First-principles data

| crystal | space group | system | method | result | experiment |
|---|---|---|---|---|---|
| Ca2NBr | R-3m, #166 | - | diffusion Monte Carlo on cohesion (with LDA's fixed nodes, against r2SCAN) | ΔE_coh (DMC − DFT) -0.14 eV per atom | - |
| Nb2Se2S | P21/m, #11 | - | r²SCAN | ΔEf -1.10 eV per atom | - |
| Zr4TaAl3 | I4/mcm | (211) surface | r²SCAN | E_vac − EF 3.42 eV | - |
| Sc2O3 | R-3c | - | r²SCAN | ΔEf -3.83 eV per atom | Sc2O3 (cubic, Ia-3): formation enthalpy -1909 kJ/mol |
| K2Te | Fm-3m, #225 | - | HSE06 | computed band gap 3.00 eV | - |
| zinc-blende BeS | - | - | r2SCAN+rVV10 | theoretical density 2.37 g/cm3; ΔE vs. competing phases -1241 meV atom⁻¹; cohesive energy of the solid 4.71 eV per atom | density 2.36 g/cm³ (cubic, 298 K), cohesive energy 200 kcal/mol, or 4.34 eV per atom (four-coordinate structure) |
| Ti3SiO | Cmcm, #63 | - | r²SCAN | theoretical density 4.81 g/cm3; ΔE vs. competing phases -15 meV atom⁻¹; cohesive energy of the solid 5.91 eV per atom; electronic density of states at the Fermi level N(EF) 0.38 per eV per atom | - |
| Ag3PSe4 | Pmn21, #31 | - | r²SCAN | r2SCAN electronic dielectric constant 8.21 | - |
| Cs5AgO2Te | P4/mmm, #123 | - | r²SCAN | mean atomic volume 39.2 Å³/atom | - |
| Cd2Pb2As3P | C2 | - | r2SCAN+rVV10 | mean atomic volume 28.8 Å³/atom | - |
| CuFe2GaTe4 | I-42m | - | r2SCAN+rVV10 | ΔEf -0.13 eV per atom | - |
| Li2B2S5 | Cmcm, #63 | (111) surface | r²SCAN | E_surf 0.12 J/m² | - |
| BaZn2O3 | Cmc21 | - | HSE06 | computed band gap 3.54 eV | - |
| La2O | Fd-3m | - | r²SCAN | ΔEf -1.90 eV per atom | - |
| AuPO4 | C2/c, #15 | - | r²SCAN | mean atomic volume 14.2 Å³/atom | - |
| GaCrF6 | R-3, #148 | - | r2SCAN+U | theoretical density 4.21 g/cm3; ΔE vs. competing phases 1 meV atom⁻¹ | - |